DFT results

Formula	Symmetry	Theory	DOS within ~0.4 eV of E$_F$ [states/eV per atom]
tetragonal Hf$_4$AlPb	I422	DFT-LDA	0.715
tetragonal CoNiAu$_2$Sn$_8$	I4/mmm	AM05	0.496